First-principles data

AgSb (space group #225) | SCAN+rVV10 | average volume per atom: 22.9 Å^3/atom